Relaxed structures from a DFT study of one He atom in amorphous Ta3N5

They can include metastable forms, forms that only their symmetry keeps from distorting, and reference structures, such as a clean host or a free molecule. Many lattices were held, and may come from another functional. Learned potentials proposed many of the starting structures, and made any amorphous part.

A cell of the film with one added He (1 He, 70 N and 42 Ta atoms), relaxed in r2SCAN+rVV10:
113
Lattice="10.7247 0.0103 0.0659 0.0108 11.0006 0.3169 0.0662 0.3231 11.3096" pbc="T T T"
Ta 2.57 0.758 0.132
N 5.231 2.741 0.196
N 9.658 0.577 0.255
N 1.287 7.995 0.267
Ta 7.188 3.802 0.356
Ta 3.275 7.923 0.449
N 6.231 0.261 0.563
Ta 1.465 5.777 0.559
Ta 7.09 7.049 0.553
N 5.71 5.269 0.701
N 10.176 6.156 0.753
N 5.406 7.976 0.908
N 3.097 4.31 0.957
Ta 8.025 10.607 1.292
N 3.794 9.678 1.52
N 1.348 10.676 1.647
Ta 5.23 1.519 1.796
N 2.986 6.663 1.848
N 9.76 9.367 1.914
N 3.262 1.421 2.036
N 8.377 3.843 1.969
N 0.209 2.155 2.082
N 0.837 4.748 2.226
N 8.05 6.723 2.155
Ta 2.037 3.167 2.323
Ta 4.402 5.388 2.297
Ta 10.384 0.426 2.581
N 8.201 0.792 2.589
Ta 9.665 5.298 2.568
N 7.159 9.307 2.664
N 6.11 2.901 2.781
Ta 5.228 8.754 2.843
He 1.284 8.087 2.94
Ta 8.837 8.27 3.177
Ta 2.765 10.495 3.276
N 5.18 6.799 3.403
N 5.255 10.896 3.535
Ta 8.196 2.686 3.614
N 3.767 4.067 3.616
N 9.991 6.779 3.939
N 0.901 10.363 4.105
N 3.583 8.931 4.201
N 9.658 3.946 4.307
N 1.683 2.951 4.412
Ta 6.974 10.749 4.372
N 9.767 1.167 4.553
N 3.201 0.405 4.739
Ta 5.494 3.445 4.654
N 7.195 4.367 4.823
N 2.45 6.318 4.805
N 8.706 9.465 4.819
N 6.891 1.746 4.898
N 6.029 8.691 5.016
Ta 4.249 7.066 5.157
Ta 0.624 6.797 5.272
Ta 10.674 2.681 5.471
Ta 2.674 4.405 5.58
Ta 10.423 10.294 5.735
N 4.79 5.263 5.82
Ta 4.485 9.942 5.905
Ta 8.622 4.848 6.098
N 4.11 2.948 6.164
N 0.268 5.178 6.215
N 0.451 8.458 6.239
Ta 2.748 1.418 6.256
Ta 7.521 8.612 6.41
N 6.391 10.644 6.409
N 8.114 6.778 6.504
N 0.697 0.524 6.721
N 8.946 2.882 6.71
N 4.064 8.204 6.842
Ta 7.305 1.251 6.871
N 1.531 3.033 6.896
N 9.105 9.704 7.382
Ta 5.206 4.371 7.627
N 2.588 5.549 7.648
N 3.715 11.054 7.58
N 6.183 2.447 7.74
N 7.219 4.64 7.75
Ta 0.863 4.427 8.165
N 8.709 0.99 8.344
N 6.924 8.445 8.297
Ta 10.635 8.608 8.308
N 9.647 4.923 8.352
Ta 7.389 6.504 8.532
Ta 3.41 7.101 8.465
Ta 10.646 0.773 8.582
N 1.89 8.595 8.65
N 5.295 6.144 8.705
Ta 8.609 3.179 8.773
N 9.381 7.427 9.099
N 4.312 3.555 9.202
Ta 8.011 9.917 9.208
Ta 2.971 10.217 9.157
N 10.725 2.614 9.251
N 6.449 11.07 9.407
Ta 5.573 1.983 9.672
N 10.123 9.979 9.778
N 4.232 8.995 9.954
N 1 5.238 10.08
N 4.138 0.64 10.2
N 7.344 2.675 10.233
N 1.547 11.169 10.215
Ta 9.828 5.853 10.279
N 7.653 5.942 10.515
N 3.243 6.574 10.481
Ta 4.332 4.863 10.706
N 9.202 3.998 10.85
Ta 5.556 10.094 11.015
N 7.611 9.279 11.102
N 1.781 2.736 11.298
Ta 10.531 2.67 11.399
Ta 0.38 9.938 11.564

A cell of the film with one added He (1 He, 70 N and 42 Ta atoms), relaxed in r2SCAN+rVV10:
113
Lattice="10.7247 0.0103 0.0659 0.0108 11.0006 0.3169 0.0662 0.3231 11.3096" pbc="T T T"
Ta 2.593 0.765 0.167
N 5.231 2.74 0.226
N 9.661 0.575 0.264
N 1.282 7.998 0.301
Ta 7.2 3.8 0.391
Ta 3.259 7.939 0.497
N 6.231 0.267 0.593
Ta 1.495 5.749 0.598
Ta 7.075 7.043 0.587
N 5.72 5.271 0.735
N 10.227 6.029 0.776
N 5.398 7.968 0.948
N 3.106 4.305 0.983
Ta 8.025 10.62 1.327
N 3.811 9.685 1.547
N 1.363 10.683 1.666
Ta 5.248 1.526 1.833
N 2.965 6.677 1.901
N 8.418 3.847 1.986
N 9.776 9.426 1.967
N 3.283 1.413 2.068
N 0.212 2.158 2.098
N 8.111 6.746 2.152
N 0.896 4.75 2.314
Ta 4.395 5.409 2.328
Ta 2.047 3.155 2.353
Ta 10.396 0.418 2.611
N 8.213 0.803 2.615
Ta 9.714 5.296 2.601
N 7.177 9.309 2.693
N 6.148 2.918 2.795
Ta 5.247 8.757 2.875
Ta 8.878 8.282 3.203
Ta 2.768 10.473 3.304
N 5.221 6.796 3.429
Ta 8.229 2.701 3.636
N 3.796 4.075 3.643
N 5.276 10.897 3.57
N 10.082 6.822 3.924
N 0.905 10.317 4.116
N 3.602 8.921 4.225
N 9.698 3.952 4.339
N 1.718 2.93 4.446
Ta 6.995 10.758 4.4
N 9.799 1.163 4.57
Ta 5.534 3.458 4.673
N 3.208 0.39 4.76
N 2.509 6.326 4.835
N 8.718 9.47 4.846
N 6.919 1.754 4.917
N 7.24 4.37 4.85
N 6.039 8.682 5.054
Ta 4.311 7.067 5.197
Ta 0.685 6.818 5.283
Ta 10.707 2.667 5.496
Ta 2.713 4.407 5.599
N 4.836 5.259 5.845
Ta 10.439 10.283 5.768
Ta 4.503 9.943 5.933
Ta 8.674 4.847 6.137
N 4.145 2.947 6.178
N 0.304 5.198 6.224
Ta 2.774 1.424 6.27
N 0.482 8.464 6.271
Ta 7.546 8.606 6.435
N 6.411 10.648 6.434
N 8.141 6.777 6.532
N 0.712 0.542 6.727
N 8.973 2.877 6.73
Ta 7.324 1.258 6.888
N 1.569 3.035 6.918
N 4.089 8.209 6.88
N 9.125 9.705 7.405
N 3.732 11.058 7.602
Ta 5.233 4.374 7.656
N 2.63 5.553 7.665
N 6.211 2.456 7.769
N 7.249 4.645 7.788
Ta 0.904 4.426 8.176
N 6.947 8.451 8.321
Ta 10.654 8.607 8.339
N 8.719 0.993 8.366
N 9.679 4.904 8.355
Ta 3.429 7.109 8.502
Ta 10.664 0.783 8.593
Ta 7.4 6.509 8.571
N 5.32 6.15 8.736
N 1.906 8.594 8.681
Ta 8.615 3.17 8.8
N 9.421 7.408 9.134
N 4.327 3.561 9.223
Ta 8.015 9.933 9.232
Ta 2.99 10.225 9.185
N 10.748 2.61 9.273
N 6.453 11.078 9.436
Ta 5.579 1.984 9.696
N 10.138 9.995 9.783
N 4.234 8.993 9.992
N 1.042 5.216 10.084
N 4.143 0.639 10.213
N 1.56 11.169 10.241
N 7.344 2.673 10.267
Ta 9.865 5.801 10.273
N 3.265 6.58 10.524
N 7.679 5.949 10.551
Ta 4.346 4.859 10.738
N 9.201 3.975 10.85
N 7.586 9.284 11.122
Ta 5.557 10.093 11.05
N 1.792 2.732 11.328
Ta 10.539 2.66 11.426
He 9.665 8.369 11.387
Ta 0.393 9.957 11.585

A cell of the film (70 N and 42 Ta atoms), relaxed in r2SCAN+rVV10:
112
Lattice="10.7247 0.0103 0.0659 0.0108 11.0006 0.3169 0.0662 0.3231 11.3096" pbc="T T T"
Ta 2.713 0.953 0.153
N 4.471 2.269 0.165
N 1.324 8.043 0.246
N 9.654 0.717 0.321
Ta 10.376 2.516 0.319
Ta 7.298 3.913 0.441
Ta 3.296 7.88 0.434
N 6.244 0.302 0.531
N 5.567 4.972 0.629
Ta 1.457 5.779 0.587
Ta 7.252 7.237 0.578
N 10.172 6.153 0.761
N 5.461 7.866 0.879
N 2.999 4.32 1.045
Ta 8.043 10.664 1.299
N 3.886 9.641 1.504
N 1.42 10.742 1.62
Ta 5.229 1.462 1.831
N 8.719 3.658 1.867
N 2.98 6.676 1.873
N 9.79 9.414 1.869
N 3.209 1.384 2.205
N 0.26 2.128 2.248
N 0.84 4.741 2.25
N 8.103 6.698 2.224
Ta 4.401 5.353 2.261
Ta 2.052 3.123 2.452
Ta 10.422 0.377 2.605
N 8.233 0.758 2.638
N 6.242 2.966 2.559
Ta 9.725 5.298 2.623
N 7.189 9.281 2.631
Ta 5.258 8.708 2.843
Ta 8.923 8.288 3.175
Ta 2.76 10.453 3.253
N 5.211 6.757 3.391
N 5.267 10.891 3.526
Ta 8.283 2.663 3.63
N 3.828 4.054 3.615
N 10.151 6.855 3.909
N 0.896 10.285 4.094
N 3.625 8.893 4.195
N 9.705 3.949 4.356
Ta 6.991 10.74 4.376
N 1.736 2.949 4.508
N 9.756 1.161 4.612
Ta 5.571 3.455 4.602
N 3.168 0.329 4.772
N 7.272 4.362 4.782
N 2.504 6.294 4.841
N 8.725 9.457 4.811
N 6.89 1.764 4.856
N 6.054 8.699 5.022
Ta 4.305 7.052 5.158
Ta 0.694 6.823 5.311
Ta 10.701 2.664 5.541
Ta 2.748 4.399 5.648
N 4.848 5.235 5.817
Ta 10.432 10.314 5.766
Ta 4.5 9.919 5.916
N 4.19 2.921 6.135
Ta 8.694 4.874 6.162
N 0.254 5.2 6.235
Ta 2.786 1.412 6.261
N 0.469 8.483 6.283
Ta 7.549 8.626 6.423
N 6.42 10.679 6.402
N 8.101 6.781 6.499
N 0.701 0.562 6.732
N 9.002 2.885 6.766
N 4.085 8.188 6.847
Ta 7.397 1.264 6.88
N 1.573 3.025 6.968
N 9.099 9.782 7.371
Ta 5.261 4.346 7.62
N 2.603 5.536 7.644
N 3.748 11.046 7.592
N 6.286 2.44 7.787
N 7.257 4.639 7.781
Ta 0.845 4.44 8.189
N 9.604 4.96 8.325
N 6.956 8.481 8.312
Ta 10.691 8.683 8.34
N 8.728 1.043 8.449
Ta 3.418 7.089 8.489
Ta 10.728 0.903 8.64
N 5.322 6.15 8.639
Ta 7.338 6.531 8.558
N 1.914 8.553 8.685
Ta 8.546 3.206 8.858
N 4.294 3.491 9.125
N 9.425 7.5 9.09
Ta 8.057 9.976 9.203
Ta 3.013 10.23 9.174
N 10.684 2.716 9.336
N 6.468 11.074 9.435
Ta 5.489 1.913 9.681
N 10.157 10.076 9.785
N 4.279 8.92 9.929
N 4.116 0.479 10.109
N 0.988 5.278 10.071
N 1.593 11.264 10.2
Ta 9.833 5.932 10.253
N 7.067 2.903 10.392
N 3.26 6.5 10.503
N 7.635 6.107 10.581
N 9.132 4.086 10.723
Ta 4.187 4.685 10.747
Ta 5.549 10.049 11.006
N 7.682 9.364 11.115
N 1.657 2.768 11.365
Ta 0.46 10.013 11.555

A cell of the film with one added He (1 He, 70 N and 42 Ta atoms), relaxed in r2SCAN+rVV10:
113
Lattice="11.3758 0.2414 0.0358 0.2386 11.1395 0.1394 0.037 0.1371 11.4071" pbc="T T T"
N 6.378 9.228 0.254
N 1.236 4.588 0.401
N 2.961 8.196 0.411
N 11.327 1.881 0.595
N 6.717 5.01 1.011
N 3.867 4.478 1.07
N 9.054 7.046 1.091
Ta 1.67 1.133 1.193
Ta 10.872 7.389 1.155
N 5.186 7.217 1.363
N 10.027 4.336 1.509
He 4.867 1.215 1.755
N 8.068 1.677 1.834
Ta 9.627 10.579 1.815
N 10.974 9.187 1.86
Ta 8.273 5.501 1.978
Ta 2.109 4.641 2.123
Ta 3.469 8.052 2.25
Ta 6.479 8.477 2.302
N 8.096 9.688 2.307
N 2.228 2.64 2.392
Ta 5.145 5.459 2.462
N 0.257 5.92 2.496
N 1.288 0.234 2.888
N 3.094 6.216 2.859
N 4.816 9.412 2.869
N 7.134 6.612 3.17
N 5.811 3.745 3.378
N 1.922 8.562 3.37
Ta 7.3 2.447 3.456
Ta 10.677 4.32 3.472
N 8.608 4.066 3.578
N 10.025 11.062 3.702
Ta 0.503 9.903 3.807
Ta 1.164 6.899 4.017
N 6.539 0.551 4.093
N 1.279 4.359 4.145
Ta 1.776 2.005 4.181
N 11.031 2.513 4.294
Ta 8.074 10.287 4.346
N 5.001 6.219 4.531
N 6.789 8.855 4.508
N 3.326 0.65 4.633
Ta 4.957 10.475 4.655
N 11.017 8.2 4.843
N 3.421 3.202 4.986
N 10.094 5.495 5.033
N 8.335 2.202 5.242
Ta 5.163 4.124 5.337
Ta 6.925 6.927 5.255
Ta 10.029 1.046 5.379
N 0.607 10.618 5.606
Ta 8.707 4.104 5.728
N 2.076 6.528 5.665
N 3.974 9.081 5.653
N 7.042 4.97 5.835
Ta 3.922 7.189 5.943
Ta 2.149 4.519 5.987
N 5.628 2.419 6.079
N 8.762 10.866 6.108
Ta 10.257 7.058 6.188
Ta 3.808 1.551 6.407
N 1.741 2.38 6.495
Ta 7.036 1.005 6.562
N 8.403 7.439 6.626
N 5.533 10.957 6.591
N 3.984 5.064 6.848
N 5.809 7.307 6.932
N 10.649 1.409 7.212
N 9.877 3.944 7.334
N 0.813 4.81 7.379
Ta 0.964 10.998 7.517
N 2.958 11.043 7.519
Ta 4.325 9.584 7.674
N 7.462 2.795 7.87
Ta 0.377 2.857 7.861
N 11.103 7.373 7.973
N 3.473 7.778 7.955
Ta 7.203 7.5 8.33
N 7.008 0.437 8.428
N 4.297 1.693 8.514
Ta 4.091 6.009 8.626
Ta 8.755 3.983 8.916
N 1.077 1.194 8.979
N 5.927 9.223 9.003
N 7.648 5.708 9.059
N 0.262 9.903 9.054
Ta 6.14 2.165 9.212
Ta 0.662 5.604 9.203
Ta 10.497 8.569 9.29
N 8.555 8.773 9.354
Ta 2.938 0.762 9.531
N 1.19 3.623 9.6
N 4.808 4.172 9.697
N 2.593 5.827 9.735
N 3.598 9.883 9.779
N 5.499 6.861 9.872
N 9.874 2.551 9.981
N 10.274 5.25 9.965
Ta 7.307 10.228 9.988
Ta 10.97 0.932 10.369
N 7.374 3.4 10.433
Ta 6.346 5.114 10.517
Ta 1.865 9.19 10.543
N 0.303 7.599 10.64
N 6.532 0.934 10.81
Ta 3.02 3.984 10.769
Ta 4.937 8.489 10.834
N 3.037 1.951 11.11
N 9.506 11.183 11.206
Ta 8.143 1.789 11.35
Ta 10.991 3.979 11.294
N 1.545 10.813 11.399

A cell of the film with one added He (1 He, 70 N and 42 Ta atoms), relaxed in r2SCAN+rVV10:
113
Lattice="11.3758 0.2414 0.0358 0.2386 11.1395 0.1394 0.037 0.1371 11.4071" pbc="T T T"
N 6.377 9.23 0.255
N 1.236 4.58 0.4
N 2.962 8.203 0.413
N 11.322 1.878 0.589
N 6.718 5.008 1.012
N 3.863 4.482 1.068
N 9.056 7.054 1.093
Ta 1.672 1.15 1.187
Ta 10.873 7.409 1.166
N 5.186 7.218 1.361
N 10.027 4.338 1.511
N 8.086 1.666 1.833
Ta 9.62 10.595 1.819
N 10.977 9.207 1.867
Ta 8.276 5.504 1.975
Ta 2.107 4.643 2.123
Ta 3.468 8.054 2.251
Ta 6.482 8.476 2.302
N 8.096 9.691 2.307
N 2.219 2.644 2.405
Ta 5.148 5.462 2.464
N 0.26 5.932 2.495
N 1.297 0.227 2.864
N 3.095 6.217 2.857
N 4.819 9.411 2.871
N 7.135 6.61 3.169
Ta 7.299 2.444 3.447
N 5.805 3.738 3.372
N 1.927 8.567 3.381
Ta 10.674 4.33 3.471
N 8.602 4.068 3.571
N 10.021 11.065 3.709
Ta 0.508 9.917 3.8
Ta 1.169 6.902 4.027
N 6.533 0.549 4.082
N 1.273 4.375 4.15
Ta 1.764 1.986 4.194
N 11.021 2.526 4.291
Ta 8.073 10.289 4.348
N 5.006 6.217 4.52
N 6.793 8.852 4.507
N 3.321 0.642 4.637
Ta 4.956 10.473 4.654
N 11.034 8.207 4.874
N 3.412 3.196 4.987
N 10.079 5.505 5.024
N 8.322 2.206 5.236
Ta 5.159 4.117 5.331
Ta 6.947 6.927 5.257
Ta 10.029 1.056 5.378
N 0.638 10.715 5.566
Ta 8.699 4.104 5.72
N 2.098 6.529 5.665
N 3.983 9.076 5.662
N 7.036 4.969 5.833
Ta 3.952 7.179 5.94
Ta 2.148 4.523 5.985
N 5.624 2.416 6.076
N 8.762 10.873 6.109
Ta 10.259 7.05 6.2
Ta 3.808 1.547 6.409
N 1.734 2.371 6.491
Ta 7.037 1.008 6.567
N 8.41 7.448 6.629
N 5.537 10.959 6.59
N 3.992 5.061 6.847
N 5.827 7.304 6.927
He 1.372 8.683 6.858
N 10.632 1.411 7.225
N 9.871 3.951 7.327
N 0.809 4.814 7.375
Ta 0.964 11.013 7.511
N 2.959 11.037 7.52
Ta 4.338 9.585 7.677
N 7.456 2.796 7.87
Ta 0.37 2.857 7.857
N 11.081 7.359 7.998
N 3.502 7.774 7.966
Ta 7.207 7.502 8.338
N 7.007 0.439 8.433
N 4.295 1.693 8.513
Ta 4.094 6.006 8.627
Ta 8.754 3.984 8.915
N 1.075 1.191 8.971
N 5.933 9.222 9.005
N 0.263 9.897 9.042
N 7.651 5.708 9.061
Ta 6.136 2.169 9.216
Ta 0.661 5.598 9.208
Ta 10.494 8.569 9.31
N 8.553 8.776 9.361
Ta 2.937 0.76 9.53
N 1.187 3.617 9.595
N 4.813 4.166 9.701
N 2.594 5.82 9.736
N 3.604 9.885 9.78
N 5.505 6.86 9.872
N 9.871 2.551 9.979
N 10.272 5.244 9.967
Ta 7.309 10.233 9.994
Ta 10.965 0.929 10.362
N 7.376 3.401 10.433
Ta 6.348 5.113 10.518
Ta 1.867 9.195 10.543
N 0.308 7.605 10.655
N 6.527 0.938 10.816
Ta 3.023 3.984 10.772
Ta 4.939 8.489 10.834
N 3.047 1.948 11.113
N 9.502 11.181 11.2
Ta 8.142 1.789 11.347
Ta 10.988 3.974 11.297
N 1.546 10.82 11.389

A cell of the film with one added He (1 He, 70 N and 42 Ta atoms), relaxed in r2SCAN+rVV10:
113
Lattice="11.3758 0.2414 0.0358 0.2386 11.1395 0.1394 0.037 0.1371 11.4071" pbc="T T T"
N 6.375 9.196 0.226
N 2.994 8.263 0.427
N 0.08 1.811 0.488
N 1.317 4.426 0.483
Ta 10.69 6.811 0.818
N 6.64 4.974 1.018
N 3.926 4.503 1.054
N 8.855 7.028 1.065
Ta 1.741 1.22 1.182
N 5.178 7.231 1.338
N 10.044 4.603 1.428
N 10.962 8.779 1.595
Ta 9.819 10.228 1.726
N 7.725 1.874 1.815
Ta 8.18 5.467 1.992
He 10.038 1.933 2.247
Ta 2.141 4.619 2.199
Ta 3.49 8.098 2.258
Ta 6.519 8.451 2.276
N 8.135 9.611 2.26
N 2.381 2.619 2.44
Ta 5.143 5.531 2.512
N 0.32 5.844 2.473
N 1.278 0.29 2.848
N 3.105 6.244 2.834
N 4.863 9.42 2.868
N 7.055 6.592 3.188
N 1.92 8.626 3.32
N 5.723 3.808 3.416
Ta 10.669 4.387 3.442
Ta 7.17 2.491 3.513
N 8.616 4.038 3.525
N 10.091 10.957 3.6
Ta 1.103 6.982 3.908
Ta 0.564 9.976 3.879
N 6.52 0.544 4.076
N 1.275 4.251 4.119
Ta 1.746 1.995 4.189
Ta 8.1 10.302 4.248
N 11.006 2.544 4.295
N 6.84 8.863 4.513
N 3.331 0.641 4.635
N 4.985 6.243 4.583
Ta 4.972 10.483 4.645
N 11.005 8.261 4.822
N 3.423 3.204 5.023
N 10.119 5.534 4.973
Ta 10.015 1.085 5.341
N 8.326 2.229 5.257
Ta 6.888 6.968 5.286
Ta 5.142 4.152 5.375
N 2.051 6.541 5.529
N 0.654 10.747 5.611
Ta 8.732 4.144 5.672
N 3.981 9.085 5.657
N 7.063 4.962 5.807
Ta 2.125 4.539 5.929
N 5.639 2.409 6.021
Ta 3.85 7.204 5.965
N 8.766 10.868 6.028
Ta 10.28 7.09 6.161
Ta 3.798 1.559 6.382
Ta 7.024 0.966 6.522
N 1.721 2.378 6.484
N 8.418 7.39 6.641
N 5.524 10.952 6.593
N 3.932 5.092 6.85
N 5.815 7.26 6.968
N 10.577 1.499 7.172
N 0.772 4.881 7.269
N 9.817 4.088 7.37
Ta 0.937 11.119 7.546
N 2.93 11.062 7.526
Ta 4.29 9.602 7.671
N 7.374 2.731 7.835
Ta 0.301 2.951 7.78
N 11.158 7.481 7.9
N 3.464 7.775 7.943
N 7.023 0.404 8.41
Ta 7.214 7.439 8.352
N 4.277 1.674 8.497
Ta 4.103 5.995 8.628
Ta 8.56 3.838 8.823
N 1.047 1.321 8.967
N 5.903 9.205 8.977
N 7.668 5.632 9.087
Ta 0.716 5.752 9.115
N 11.59 10.265 9.08
Ta 6.09 2.031 9.238
Ta 10.532 8.632 9.26
N 8.56 8.731 9.363
Ta 2.89 0.78 9.52
N 0.923 3.776 9.519
N 4.782 4.2 9.642
N 2.587 5.846 9.752
N 3.559 9.892 9.766
N 5.528 6.845 9.864
N 9.814 2.669 10.031
Ta 7.282 10.157 9.954
Ta 10.983 1.032 10.41
N 7.269 3.304 10.44
N 10.472 5.822 10.353
Ta 6.317 5.069 10.526
N 0.405 7.702 10.543
Ta 1.842 9.226 10.616
N 6.478 0.825 10.818
Ta 4.924 8.473 10.826
Ta 3.085 4.051 10.873
N 3.074 2.01 11.061
Ta 10.989 4.075 11.172
N 9.589 11.245 11.3
Ta 8.048 1.731 11.412
N 1.535 10.909 11.396
